DFT results

CdCN2 (R-3m, no. 166), +3% biaxial strain in the (11-20) plane | PET-OMat-S (machine-learned potential) | energy relative to the unstrained cell: 12.78 meV/atom | mean in-plane stress, positive in tension: 4.888 GPa
W2Mo4Co3Ru (Amm2, no. 38) | SevenNet-l3i5 (machine-learned potential) | highest zone-centre vibration of the computed cell: 209.1 cm⁻¹
SrCaZnBi2 (Cmc21) | r2SCAN+D3(BJ)-ATM | volume: 30.8 Å³ per atom
Mo4Pt3Ag (Cmm2, no. 35) | vdW-DF-cx | density of states within about 0.2 eV of the Fermi level: 0.684 states/eV per atom
BaSr2InO (P4/mmm, no. 123) | SevenNet-0 (machine-learned potential) | shear modulus (Hill average): 21.11 GPa | Young's modulus (Hill average): 54.98 GPa | elastic constant C11: 67.36 GPa | elastic constant C12: 38.56 GPa | elastic constant C13: 32.72 GPa | elastic constant C33: 74.79 GPa
BaHfV2O8 (P-3m1, no. 164), +2% biaxial strain in the (10-10) plane | r²SCAN | energy relative to the unstrained cell: 4.149 meV/atom | mean in-plane stress, positive in tension: 1.933 GPa
Sc2S2Se (Immm, no. 71) | GGA-PBEsol | long-wavelength refractive index (mean over directions): 3.048
NbIr3Si4 (R3, no. 146) | GGA-PBEsol | volume: 14.0 Å³ per atom
FrLiMgTeSe (C222_1, no. 20) | r²SCAN | formation energy: -1.37 eV per atom
FeSi-type PtAl, +3.6% uniaxial strain along [111] | MEAM (force field) | volume: 14.6 Å³ per atom
Ca2AuMg (P4/mmm, no. 123), on the lattice of Ca2AuAg | r²SCAN | density of states within about 0.2 eV of the Fermi level: 0.734 states/eV per atom | mean Fermi velocity: 5.168 10⁵ m/s
Sc6Li2CdGa3 (Immm, no. 71) | r2SCAN+rVV10 | density of states within about 0.4 eV of the Fermi level: 0.698 states/eV per atom